Simulation summary

Within LDA, Na2Be2SbAs (space group P-6m2) (1:1 superlattice) (remark: doubtful) is found to have an ε_s of 14.
Within optB88-vdW, ScNbAl4 (space group F-43m) is found to have an E_f of -0.4 eV/atom.